First-principles data

A surface N atom (bonded to H and Si, and to Si of the adsorbate; donating an H bond to N; level with the adsorbate-free surface's top heavy atom) beside the adsorbed product of the step N-SiH2(NEt2)* + NH2 → N-SiH(NH2)(NEt2)* + H (earlier: SiH2(NEt2)2 binds at N-H and loses NEt2 as HNEt2) on NH₂/NH-terminated β-Si₃N₄(0001) with 6.0 NH₂ nm⁻² and 6.0 NH nm⁻² (surface coverage 0.67 nm⁻²) was studied in HSE06 ΔSCF on r2SCAN+rVV10 geometries (remark: its lab check passed, but had no case like this; the product may have lower forms), where its core-level N 1s binding energy (from the vacuum level of the adsorbate-free surface, calibrated to one measured line) equals 401.30 eV and its core-level N 1s binding-energy shift (relative to the substrate's own line) equals 0.86 eV.

Within r2SCAN ΔSCF on r2SCAN+rVV10 geometries, an N atom (bonded to 2 C and Hf, and to Ta of the surface; N-C 1.47 Å, N-Hf 2.12 Å, N-surface Ta 2.35 Å) of intact adsorbed Hf(NMe2)4 on TaN(100) (cubic, clean, distorted) (surface coverage 0.65 nm⁻²) (remark: its lab check passed, but had no case like this; the thin slab distorts; the surface is metastable, as it has a lower form; the slab is probably too thin, so it may be 0.4 eV off; the hole is probably overscreened in this small cell) is found to have a core-level N 1s binding energy (from the Fermi level, calibrated to one measured line) of 399.94 eV, a core-level N 1s binding-energy shift (relative to the substrate's own line) of 1.52 eV and a final-state (screening) part of the N 1s shift (relative to the substrate's own line) of 1.24 eV.

Within r2SCAN ΔSCF on r2SCAN+rVV10 geometries, an N atom (bonded to 2 C and Hf, and to Al of the surface; one of 2 alike) of intact adsorbed Hf(NMe2)4 on AlN(0001) surface with three F atoms per four surface Al atoms (surface coverage 1.00 nm⁻²) (remark: its lab check passed, but had no case like this; the slab has an unscreened polarization field; partly dissociated, with a bond stretched by over 18%; the slab's own field lowers the top's lines by roughly 0.55 eV against the substrate's; a bond of the surface opens) is found to have a core-level N 1s binding energy (from the vacuum level of the adsorbate-free surface, calibrated to one measured line) of 404.60 eV, a core-level N 1s binding-energy shift (relative to the substrate's own line) of 1.27 eV and an initial-state part of the N 1s shift (relative to the substrate's own line) of 0.96 eV.

An N atom (in C12H35HfN4; bonded to 2 C and Hf) of reacted Hf(NEtMe)4 (turned into C12H35HfN4 (with H3 from the slab, on O)) on (111)-oriented TiN with O on every N site of the next growth layer and H attached to one of every three such O atoms (surface coverage 0.62 nm⁻²) was studied in RPBE ΔSCF on r2SCAN+rVV10 geometries (remark: its lab check passed, but had no case like this; an idealized termination; other products may be lower; the hole is probably overscreened in this small cell; a charge-transfer final state, so the main line may lie higher), where its core-level N 1s binding energy (from the Fermi level, calibrated to one measured line) equals 399.47 eV and its core-level N 1s binding-energy shift (relative to the substrate's own line) equals 2.25 eV.

A surface N atom (bonded to 3 Ga, and to C of the adsorbate; level with the adsorbate-free surface's top heavy atom) beside intact adsorbed CO on bare GaN(10-10) (coverage 1.01 per nm²) was studied in HSE06 ΔSCF on r2SCAN+rVV10 geometries (remark: its lab check passed, but had no case like this), where its core-level N 1s binding energy (from the vacuum level of the adsorbate-free surface, calibrated to one measured line) equals 401.89 eV and its core-level N 1s binding-energy shift (relative to the substrate's own line) equals 0.10 eV.

An N atom (bonded to 3 H, and to Hf of the surface; donating an H bond to F) of intact adsorbed NH3 on fluorinated monoclinic HfO2(-111), with 18.3 F per nm² (coverage 0.76 per nm²) was studied in r2SCAN ΔSCF on r2SCAN+rVV10 geometries (remark: its lab check passed, but had no case like this; the surface is metastable, as it has a lower form; a bond of the surface opens), where its core-level N 1s binding energy (from the vacuum level of the adsorbate-free surface, calibrated to one measured line) equals 406.88 eV.

Within HSE06 ΔSCF on r2SCAN+rVV10 geometries, an N atom (in C10H26MoN3O; bonded to 2 C and Mo) of the adsorbed product of the step O-Mo(NtBu)2(NMe2)* + H2O → O-Mo(NtBu)(NHtBu)(NMe2)(OH)* (earlier: Mo(NtBu)2(NMe2)2 binds at O-H and loses NMe2 as HNMe2) on (101) surface of α-cristobalite SiO₂ with a single-silanol density of 4.9 nm⁻² (surface coverage 0.61 nm⁻²) (remark: its lab check passed, but had no case like this; the product may have lower forms) is found to have a core-level N 1s binding energy (from the vacuum level of the adsorbate-free surface, calibrated to one measured line) of 404.28 eV.

Within RPBE ΔSCF on r2SCAN+rVV10 geometries, an N atom (in C6H12NSi2; bonded to 2 Si, and to 3 Ti of the surface) of reacted SiMe3(NHSiMe3) (split into C6H12NSi2 (on Ti) and 7 × H (on Ti)) on adsorbate-free Ti (0001) facet (surface coverage 0.84 nm⁻²) (remark: its lab check passed, but had no case like this; other products may be lower) is found to have a core-level N 1s binding energy (from the Fermi level, calibrated to one measured line) of 397.32 eV.

An N atom (in a molecule with no bond to the surface; bonded to 2 C and Si) of intact adsorbed trimethyl(pyrrolidino)silane on Ru(0001), with a full layer of H in fcc hollows (coverage 0.99 per nm²) was studied in RPBE ΔSCF on r2SCAN+rVV10 geometries (remark: its lab check passed, but had no case like this; the hole is probably overscreened in this small cell), where its core-level N 1s binding energy (from the Fermi level, calibrated to one measured line) equals 397.61 eV.

Within r2SCAN ΔSCF on r2SCAN+rVV10 geometries, an N atom (in C2H6N; bonded to 2 C, and to Si of the surface) of reacted Sn(NMe2)4 (split into C6H18FN3Sn (with F from the slab, with no bond to the surface) and C2H6N (on Si)) on F/Si(100)-(2×1) (1 ML, one F per dimer atom) (surface coverage 0.85 nm⁻²) (remark: its lab check passed, but had no case like this; other products may be lower) is found to have a core-level N 1s binding energy (from the vacuum level of the adsorbate-free surface, calibrated to one measured line) of 404.02 eV.

An N atom (in C16H41HfN4; bonded to H, 2 C and Hf; donating an H bond to O) of reacted Hf(NEt2)4 (turned into C16H41HfN4 (with H from the slab, on O)) on OH-terminated m-ZrO₂(-111) (4.5 bridging OH nm⁻²) (surface coverage 0.56 nm⁻²) was studied in HSE06 ΔSCF on r2SCAN+rVV10 geometries (remark: its lab check passed, but had no case like this; other products may be lower), where its core-level N 1s binding energy (from the vacuum level of the adsorbate-free surface, calibrated to one measured line) equals 404.10 eV.

An N atom (bonded to 2 C and Hf) of intact adsorbed HfCp(NMe2)3 on clean Ge(100)-p(2×2) surface with asymmetric dimers (surface coverage 0.78 nm⁻²) was studied in PBEsol ΔSCF on r2SCAN+rVV10 geometries (remark: its lab check passed, but had no case like this; partly dissociated, with a bond stretched by over 18%), where its core-level N 1s binding energy (from the vacuum level of the adsorbate-free surface, calibrated to one measured line) equals 403.11 eV.